GeSSe, 2D sheet, +0.8% equibiaxial in-plane strain
functional: r2SCAN
energy relative to the unstrained cell: 1.530 meV/atom
mean in-plane stress, positive in tension: 0.894 N/m

In5PAs4 (space group I-4m2), +3% uniaxial strain along [110]
functional: LDA
energy relative to the unstrained cell: 4.024 meV/atom
uniaxial stress, positive in tension: 1.655 GPa